Calculated properties

amorphous InGaZnO4 (a-InGaZnO4), O atom (bonded to 1 Ga and 2 Zn; 2.74 Å from the defect) at an O vacancy holding one H (charge -1; as H on metal; the missing O was bonded to 1 In, 1 Ga and 1 Zn; nearest metals Ga at 1.8 Å, Zn at 2.1 Å, In at 2.6 Å, Zn at 2.7 Å and Zn at 3.3 Å) by r2SCAN (remark: such values missed their lab check; a learned potential made the glass; it may ionize in a larger cell; metals trap two of the electrons, and in HSE06 such forms are almost never as stable as charge +1; includes a lasting rearrangement of the glass) => quadrupole coupling C_Q of ¹⁷O 2.91 MHz, field-gradient asymmetry η 0.78